Calculated properties

Crystal; Space group; Theory; Formation energy [eV/atom]
monoclinic Cu₂Sn₂PBi₃; No. 5; PET-MAD-S 1.6 (machine-learned potential); 0.13